Simulation summary

Formula & Space group & Theory & Remark & m$_{e}$* [m_0] \\
\hline
In$_{2}$NbVO$_{8}$ & #82 & SCAN & doubtful & 1.70 \\
Ga2MnWO8 & Cmmm, #65 & r2SCAN+rVV10 & - & 0.51 \\